formula, space group, case, method, remark, result, measured
ordered Ge0.75Sn0.25Se0.25Te0.75, "R3m, rhombohedral", -, r²SCAN, -, density 5.890 g/cm³; mean distance to the nearest neighbour 2.819 Å; lattice constant a 4.194 Å; lattice constant c 44.33 Å; mean distance from the Ge site to its 6 nearest neighbours 3.041 Å, -
AuAg3La2, "Pmm2, orthorhombic", -, r²SCAN, -, density 8.995 g/cm³; mean distance to the nearest neighbour 2.929 Å; lattice constant a 3.715 Å; lattice constant b 4.778 Å; lattice constant c 8.305 Å; mean distance from the Au site to its 9 nearest neighbours 3.116 Å, -
HgCuLiSiS4, "I-4, tetragonal", -, HSE06, -, density 4.442 g/cm³; mean distance to the nearest neighbour 2.247 Å; lattice constant a 5.476 Å; lattice constant c 10.65 Å; mean distance from the Li site to its 4 nearest neighbours 2.402 Å, -
RuTaK2O6, "Fm-3m, cubic", -, r²SCAN, not the ground state, density 6.171 g/cm³; mean distance to the nearest neighbour 2.126 Å; lattice constant a 7.889 Å; mean distance from the Ta site to its 6 nearest neighbours 1.989 Å, -
C3H6N8O6, "P-1, triclinic", P = 2 GPa, r²SCAN+D3(BJ), -, density 2.060 g/cm³; mean distance to the nearest neighbour 1.161 Å; shortest distance from C to its first shell of neighbours 1.077 Å; longest distance from C to its first shell of neighbours 1.423 Å; change in volume -10.31 %, -
MgCu2-type Fe2Zr, -, -0.5% equibiaxial strain in (001), GGA-PBEsol, -, density 8.179 g/cm³; mean distance to the nearest neighbour 2.575 Å; shortest distance from Fe to its first shell of neighbours 2.434 Å; longest distance from Fe to its first shell of neighbours 2.446 Å; strain normal to the (001) plane 0.545 %, "unstrained Fe2Zr (C15 Laves, Fd-3m): density 7614 kg/m³, or 7.614 g/cm³ (polycrystal, X-ray density)"
NiAgPd2In2, P3m1, -, r²SCAN, -, density 10.40 g/cm³; mean distance to the nearest neighbour 2.691 Å; lattice constant a 4.492 Å; lattice constant c 5.567 Å; mean distance from the Pd site to its 14 nearest neighbours 2.949 Å, -
Cu3SF8, "C222, orthorhombic", -, r²SCAN, -, density 3.819 g/cm³; mean distance to the nearest neighbour 1.921 Å; lattice constant a 5.228 Å; lattice constant b 10.01 Å; lattice constant c 6.228 Å; mean distance from the S site to its 6 nearest neighbours 1.876 Å, -
C7H3F2As, "P21/m, monoclinic", -, r²SCAN+D3(BJ), -, density 1.922 g/cm³; mean distance to the nearest neighbour 1.256 Å; lattice constant a 3.869 Å; lattice constant b 7.633 Å; lattice constant c 11.71 Å; β of the conventional cell 90.94 °, -
Cr2Ti4W2Ta, "C2/m, monoclinic", -, r²SCAN, -, density 10.09 g/cm³; mean distance to the nearest neighbour 2.576 Å; lattice constant a 12.80 Å; lattice constant b 4.474 Å; lattice constant c 5.264 Å; β of the conventional cell 112.9 °, -
Pb3Hg3S2Se4, Cm, -, r²SCAN, -, density 6.977 g/cm³; mean distance to the nearest neighbour 2.692 Å; lattice constant a 16.01 Å; lattice constant b 4.373 Å; lattice constant c 10.92 Å; β of the conventional cell 92.75 °, -
MgCaSrSi7, "P-4m2, tetragonal", -, r²SCAN, -, density 2.914 g/cm³; mean distance to the nearest neighbour 2.658 Å; lattice constant a 4.559 Å; lattice constant c 19.11 Å; mean distance from the Si site to its first shell of neighbours 2.535 Å, -